When C on the P site in triclinic Y₆SbP₂Se₃ [P1̄] (1 in 6) is calculated with PET-OMAD-S (machine-learned potential), the ΔE_sub is 2.67 eV.

When monoclinic Cu₃AgCo₃ [Cm] is calculated with GGA-PBEsol, the N(E) within ~0.4 eV of EF is 0.704 states/eV per atom, the spin polarisation of the electronic states near the Fermi level is -52.63 % and the maximum atom-resolved spin moment is 1.710 Bohr magnetons.